Calculated properties

Formula; Space group; Functional; Median energy of the optical transitions [eV]
Ag₂LiCl₃; No. 69; revTPSS; 7.973
chalcopyrite CuBSe2; I-42d; r²SCAN; 5.027